Within r2SCAN+rVV10, Pt2SnBi [P-6m2] is found to have a magnetic moment of 0.0 μB per atom. Within r2SCAN meta-GGA, Heusler Ru2MnSb is found to have a density of 10.51 g/cm³, an energy above competing phases of -72 meV/atom, a cohesive energy of 4.83 eV/atom and a states at Fermi level of 0.41 per eV per atom. cubic Cu11ZnGa4 [Pm-3m, #221] was studied in r2SCAN meta-GGA, where its calculated band gap equals 0.0 eV. Within r2SCAN+rVV10, a (0001)-oriented surface of hexagonal GaAsO3 [P6322, #182] is found to have an ionization energy of 6.3 eV. Within r2SCAN meta-GGA, defect chalcopyrite HgGa2S4 [I-4] is found to have a density of 4.86 g/cm³, an energy above competing phases of -27 meV/atom and a cohesive energy of 3.22 eV/atom. Experiment gives it a density of 5 g/cm³ (defect chalcopyrite). A (10-2)-oriented surface of monoclinic Ac2MgHfS6 [P21/c, #14] was studied in r2SCAN+rVV10, where its surface energy equals 0.9 J/m². Within RPA, on RPBE's structures, a (100)-oriented surface of tetragonal RhIn2 [P4/mmm, #123] (sites: 2) is found to have an adsorption energy of CO in the RPA of -0.94 eV. cubic Y6Ti17O43 [F-43m, #216] was studied in r2SCAN meta-GGA, where its density equals 4.08 g/cm³, its energy above competing phases equals 69 meV/atom and its cohesive energy equals 6.85 eV/atom. Within r2SCAN+U, triclinic NaY8Mn7O24 [P-1, #2] is found to have a calculated band gap of 0.0 eV. hexagonal CeCuSi [P63/mmc, #194] was studied in r2SCAN meta-GGA, where its bulk modulus equals 79 GPa. Within DFT (PBEsol), tetragonal NbTc2Si [P42/n, #86] is found to have a formation energy of -0.4 eV per atom. orthorhombic Ba3Ag(PF6)8 [Fmm2, #42] was studied in r2SCAN meta-GGA, where its density equals 3.14 g/cm³, its energy above competing phases equals 22 meV/atom and its cohesive energy equals 4.26 eV/atom.